Calculated properties

wurtzite MgSe (+2.4% equibiaxial strain in (11-20)) was studied in DFT-r2SCAN, where its mean atomic volume equals 26.9 Å^3/atom.